Calculated properties

DFT-PBEsol run on Rb2CoF6 in Fm-3m finished: DOS near EF (about ±0.2 eV) = 0.898 states/eV per atom, near-EF spin polarization = -100 %, maximum local spin moment = 0.778 μB
PBEsol+DMFT run on SrCoCuZn in R3m finished: maximum long-time d-shell magnetic moment in the paramagnetic phase = 0.594 μB, largest instantaneous d-electron local moment = 1.415 μB, effective mass enhancement = 1.770